## Au$_{2}$MgF$_{8}$ (C2/m), two-dimensional (2D) nanosheet, 1 layer
r²SCAN+rVV10 results
cleavage energy: 0.37 J m-2

## ZnPbSeTe (P3m1), two-dimensional (2D) nanosheet, 2 layers
PET-OMat-S+D3(BJ) (machine-learned potential) results
cleavage energy: 0.34 J m-2

## ZrHfS$_{4}$ (C2/m), two-dimensional (2D) nanosheet, 2 layers
r²SCAN+D3(BJ) results
cleavage energy: 0.35 J m-2

## TeSe$_{2}$ (C2/m), two-dimensional (2D) nanosheet, 1 layer
rVV10 results
cleavage energy: 0.46 J m-2

## NbSiSe (P4/nmm), two-dimensional (2D) nanosheet, 3 layers
rVV10 results
cleavage energy: 0.50 J m-2

## SnHf$_{2}$Se$_{6}$ (P$\bar{3}$1m), two-dimensional (2D) nanosheet, 4 layers
HSE06+D3 results
cleavage energy: 0.24 J m-2

## TiTe$_{2}$ (P6$_{3}$mc), two-dimensional (2D) nanosheet, 3 layers
r²SCAN+D3(BJ) results
cleavage energy: 0.42 J m-2

## Sb$_{2}$S$_{2}$Te (R3m), two-dimensional (2D) nanosheet, 3 layers
vdW-DF3-opt2 results
cleavage energy: 0.49 J m-2

## gamma-PdCl2 (P21/c), sheet, 4 layers
rVV10 results
cleavage energy: 0.35 J m-2

## Bi$_{2}$S$_{2}$Se (R$\bar{3}$m), two-dimensional (2D) nanosheet, 1 layer
MACE-MPA-0+D3(BJ) (machine-learned potential) results
cleavage energy: 0.32 J m-2

## ZrSe2 (P63mc), sheet, 1 layer
DFT-LDA results
cleavage energy: 0.20 J m-2

## Ge$_{2}$Bi$_{2}$S$_{5}$ (P$\bar{3}$m1), two-dimensional (2D) nanosheet, 2 layers
r²SCAN+rVV10 results
cleavage energy: 0.29 J m-2

## Al$_{3}$B$_{5}$N$_{5}$P$_{3}$ (Cm), two-dimensional (2D) nanosheet, 1 layer
PET-MAD-S 1.6+D3(BJ) (machine-learned potential) results
cleavage energy: 0.33 J m-2

## Ag$_{2}$BrCl$_{3}$ (Pm), two-dimensional (2D) nanosheet, 2 layers
r²SCAN+D4 results
cleavage energy: 0.22 J m-2

## CrI$_{3}$ (R$\bar{3}$), two-dimensional (2D) nanosheet, 2 layers
CHGNet 0.3.0+D3(BJ) (machine-learned potential) results
cleavage energy: 0.28 J m-2

## NbZr$_{2}$HfS$_{8}$ (C2/m), two-dimensional (2D) nanosheet, 2 layers
r²SCAN+D3(BJ) results
cleavage energy: 0.39 J m-2

## InSbSTe$_{2}$ (Pm), two-dimensional (2D) nanosheet, 2 layers
rVV10 results
cleavage energy: 0.43 J m-2

## PdSeICl (P$\bar{1}$), two-dimensional (2D) nanosheet, 2 layers
r²SCAN+rVV10 results
remark: doubtful: the cells may differ in a second way, such as a distortion that only some of them made, so their differences needn't come from the stated change
cleavage energy: 0.29 J m-2

## ZnTeMoO$_{6}$ (P2$_{1}$2$_{1}$2), two-dimensional (2D) nanosheet, 2 layers
rVV10 results
cleavage energy: 0.57 J m-2

## HfP$_{2}$O$_{6}$F$_{2}$ (P$\bar{3}$m1), two-dimensional (2D) nanosheet, 2 layers
r²SCAN+D3(BJ) results
cleavage energy: 0.28 J m-2

## Re$_{2}$SeTe$_{3}$ (P$\bar{1}$), two-dimensional (2D) nanosheet, 2 layers
rVV10 results
cleavage energy: 0.44 J m-2

## NbZr$_{3}$Te$_{8}$ (R$\bar{3}$m), two-dimensional (2D) nanosheet, 2 layers
r²SCAN+D3(BJ) results
cleavage energy: 0.35 J m-2

## TiZrHf$_{2}$S$_{8}$ (Pm), two-dimensional (2D) nanosheet, 1 layer
r²SCAN+D3(BJ) results
cleavage energy: 0.35 J m-2

## W2S3Te (P2/m), sheet, 1 layer
r²SCAN+D3(BJ) results
cleavage energy: 0.46 J m-2